DFT results

compound; symmetry; system; theory; result; experiment
IrPS; P213; -; HSE06 hybrid DFT; "lattice parameter along the a axis 5.638 Å; density 9.460 g/cm^3; ⟨dNN⟩ 2.220 Å; shortest P–X distance (X in the first shell) 2.161 Å; longest P bond length in the first coordination shell 2.339 Å"; IrPS (pyrite type): density = 9.4 g/cm³ (298 K, X-ray density)
MgSnBr₆; R3̄, no. 148; -; r2SCAN meta-GGA; "lattice parameter along the a axis 6.649 Å; lattice constant c 18.10 Å; density 4.474 g/cm^3; ⟨dNN⟩ 2.649 Å; shortest Sn–X distance (X in the first shell) 2.642 Å; longest Sn bond length in the first coordination shell 2.642 Å"; -
ZrSn2S5Se; P3m1; -1.6% biaxial strain in the (0001) plane; r2SCAN+D3(BJ); "lattice parameter along the a axis 3.631 Å; lattice constant c 18.05 Å; density 4.574 g/cm^3; ⟨dNN⟩ 2.570 Å; shortest Se–X distance (X in the first shell) 2.655 Å; longest Se bond length in the first coordination shell 2.655 Å"; -
AlSiP; P3m1, no. 156; -; r2SCAN meta-GGA; "lattice parameter along the a axis 3.860 Å; lattice constant c 9.520 Å; density 2.326 g/cm^3; ⟨dNN⟩ 2.335 Å; shortest Si–X distance (X in the first shell) 2.288 Å; longest Si bond length in the first coordination shell 2.474 Å"; -
K₂MgGeS₄; I4̄2m, no. 121; -; r2SCAN meta-GGA; "lattice parameter along the a axis 7.740 Å; lattice constant c 6.397 Å; density 2.630 g/cm^3; ⟨dNN⟩ 2.509 Å"; -
PbNb₂O₆; C2/m, no. 12; -; r2SCAN meta-GGA; "lattice parameter along the a axis 10.01 Å; b lattice parameter 3.859 Å; lattice constant c 7.573 Å; density 6.071 g/cm^3; ⟨dNN⟩ 1.942 Å; cell angle beta (conventional cell) 113.8 °"; PbNb2O6 (phase not stated): density = 6.6 g/cm³ (298 K)
tetragonal ZrOS; P4/nmm; -; r2SCAN meta-GGA; "lattice parameter along the a axis 3.601 Å; lattice constant c 6.375 Å; density 5.595 g/cm^3; ⟨dNN⟩ 2.381 Å"; ZrOS (cubic, P213): density = 4.87 g/cm³
In₅As₄Sb; I4̄m2, no. 119; +1.6% uniaxial strain along [001]; r2SCAN meta-GGA; "lattice parameter along the a axis 4.366 Å; lattice constant c 31.41 Å; density 5.522 g/cm^3; ⟨dNN⟩ 2.677 Å; shortest Sb–X distance (X in the first shell) 2.796 Å; longest Sb bond length in the first coordination shell 2.796 Å"; -
CuAlS₂; P3m1, no. 156; -; r2SCAN meta-GGA; "lattice parameter along the a axis 3.733 Å; lattice constant c 6.141 Å; density 3.464 g/cm^3; ⟨dNN⟩ 2.226 Å; average distance d_avg from S to the 4 nearest atoms 2.295 Å"; CuAlS2 (chalcopyrite, I-42d): density = 3.47 g/cm³
ZrPdSn; F4̄3m, no. 216; +2% biaxial strain in the (111) plane; r2SCAN meta-GGA; "lattice parameter along the a axis 6.417 Å; density 7.960 g/cm^3; ⟨dNN⟩ 2.733 Å; shortest Zr–X distance (X in the first shell) 2.728 Å; longest Zr bond length in the first coordination shell 2.795 Å; lattice strain Δd/d0 of the (111) planes -1.446 %"; unstrained ZrPdSn (AgAsMg type, F-43m): a = 6.321 Å (powder), density = 8.32 g/cm³ (powder, X-ray density)
TaW₂Mo; Immm, no. 71; -; r2SCAN meta-GGA; "lattice parameter along the a axis 3.188 Å; b lattice parameter 4.499 Å; lattice constant c 9.069 Å; density 16.46 g/cm^3; ⟨dNN⟩ 2.745 Å; average distance d_avg from Mo to the 8 nearest atoms 2.749 Å"; -
CoGe₂; Cmce, no. 64; -; r2SCAN meta-GGA; "lattice parameter along the a axis 10.79 Å; b lattice parameter 5.603 Å; lattice constant c 5.606 Å; density 8.003 g/cm^3; ⟨dNN⟩ 2.447 Å; shortest Co–X distance (X in the first shell) 2.441 Å"; CoGe2 (face-centered orthorhombic): density = 7.5 g/cm³